gaseous ScMe3
functional: PBE0-D3(BJ)
molecular dipole moment: 1.62 D
HOMO level: -6.71 eV
calculated E_gap (HOMO-LUMO): 4.94 eV
E_ZPE: 261.0 kJ mol⁻¹
standard-state entropy at 298 K: 404 J/(mol K)
ω of the strongest IR band (harmonic): 559 cm⁻¹

gaseous In(allyl)3
functional: PBE0-D3(BJ)
molecular dipole moment: 1.74 D
HOMO level: -6.00 eV
calculated E_gap (HOMO-LUMO): 4.49 eV
E_ZPE: 547.2 kJ mol⁻¹
standard-state entropy at 298 K: 504 J/(mol K)
ω of the strongest IR band (harmonic): 899 cm⁻¹

gaseous Ta(NEt)(OtBu)3
functional: PBE0-D3(BJ)
molecular dipole moment: 1.08 D
HOMO level: -6.73 eV
calculated E_gap (HOMO-LUMO): 6.44 eV
E_ZPE: 1176.0 kJ mol⁻¹
standard-state entropy at 298 K: 733 J/(mol K)
ω of the strongest IR band (harmonic): 1021 cm⁻¹

isolated neutral As–Se atom pair, lowest electronic state found, positive when Se carries the partial positive charge
functional: scalar-relativistic r²SCAN
electric dipole moment at an internuclear distance of 0.6 Å: 0.48 D
electric dipole moment at an internuclear distance of 0.7 Å: 0.70 D
electric dipole moment at an internuclear distance of 0.8 Å: 0.78 D
electric dipole moment at an internuclear distance of 0.9 Å: 0.85 D
electric dipole moment at an internuclear distance of 1 Å: 0.90 D
electric dipole moment at an internuclear distance of 1.1 Å: 0.92 D

gaseous MgCl(OiPr), name: chloro(isopropoxo)magnesium
functional: ωB97M-V without VV10//ωB97X-D3(BJ)
electric dipole moment: 1.80 D

an isolated pair of neutral Pd and Te atoms, lowest electronic state found, positive if the Te end is positive
functional: scalar-relativistic r²SCAN
electric dipole moment at an internuclear distance of 0.35 Å: -2.68 D
electric dipole moment at an internuclear distance of 0.4 Å: -2.69 D
electric dipole moment at an internuclear distance of 0.45 Å: -3.08 D
electric dipole moment at an internuclear distance of 0.5 Å: -3.65 D
electric dipole moment at an internuclear distance of 0.6 Å: 2.17 D
electric dipole moment at an internuclear distance of 0.7 Å: 1.45 D

gaseous MoI3
functional: PBE0-D3(BJ)
molecular dipole moment: 0.00 D
HOMO level: -6.86 eV
calculated E_gap (HOMO-LUMO): 3.00 eV
E_ZPE: 5.1 kJ mol⁻¹
standard-state entropy at 298 K: 393 J/(mol K)
ω of the strongest IR band (harmonic): 276 cm⁻¹

gaseous AsMe3
functional: PBE0-D3(BJ)
molecular dipole moment: 0.94 D
HOMO level: -6.54 eV
calculated E_gap (HOMO-LUMO): 6.38 eV
E_ZPE: 290.5 kJ mol⁻¹
standard-state entropy at 298 K: 335 J/(mol K)
ω of the strongest IR band (harmonic): 903 cm⁻¹

gaseous GaH2Ph, name: dihydrido(phenyl)gallium
functional: ωB97M-V without VV10//ωB97X-D3(BJ)
electric dipole moment: 0.93 D

gaseous Sc(dmae)3, dmae: 2-dimethylaminoethoxo
functional: PBE0-D3(BJ)
molecular dipole moment: 2.76 D
HOMO level: -6.31 eV
calculated E_gap (HOMO-LUMO): 6.02 eV
E_ZPE: 1142.7 kJ mol⁻¹
standard-state entropy at 298 K: 651 J/(mol K)
ω of the strongest IR band (harmonic): 1171 cm⁻¹

gaseous SiCl2(NH2Me)
functional: PBE0-D3(BJ)
molecular dipole moment: 5.86 D
HOMO level: -6.38 eV
calculated E_gap (HOMO-LUMO): 5.55 eV
E_ZPE: 187.4 kJ mol⁻¹
standard-state entropy at 298 K: 367 J/(mol K)
ω of the strongest IR band (harmonic): 436 cm⁻¹

gaseous PF3
functional: PBE0-D3(BJ)
μ: 0.98 D
HOMO energy: -9.26 eV
calculated ΔE_HOMO-LUMO: 8.78 eV
ZPVE: 22.5 kJ mol⁻¹
Sm° (T = 298 K): 273 J/(mol K)

gaseous SiH3(NHEt)
functional: PBE0-D3(BJ)
molecular dipole moment: 1.26 D
HOMO level: -6.79 eV
calculated E_gap (HOMO-LUMO): 6.56 eV
E_ZPE: 282.2 kJ mol⁻¹
standard-state entropy at 298 K: 333 J/(mol K)
ω of the strongest IR band (harmonic): 2161 cm⁻¹

gaseous SiMe2(NiPr2), name: (diisopropylamido)dimethylsilicon
functional: ωB97M-V without VV10//ωB97X-D3(BJ)
electric dipole moment: 1.15 D

gaseous SnEt2Cl2, name: dichlorodiethyltin
functional: ωB97M-V without VV10//ωB97X-D3(BJ)
electric dipole moment: 3.75 D

gaseous SiBr
functional: PBE0-D3(BJ)
molecular dipole moment: 0.73 D
HOMO level: -5.25 eV
calculated E_gap (HOMO-LUMO): 2.11 eV
E_ZPE: 2.5 kJ mol⁻¹
standard-state entropy at 298 K: 247 J/(mol K)
ω of the strongest IR band (harmonic): 420 cm⁻¹